DFT results

Ti3N [P6322], (20-21) surface / r2SCAN / surface energy γ 2.5 J m-2
Mg2SiTe4 [I-4], (001) surface plane / r2SCAN / surface energy γ 0.3 J m-2
MgZn2O3 [Cmc21], (310) surface plane / r2SCAN / surface energy γ 1.2 J m-2
BaAg2P4 [Fddd], (131) surface plane / r2SCAN+rVV10 / surface energy γ 0.8 J m-2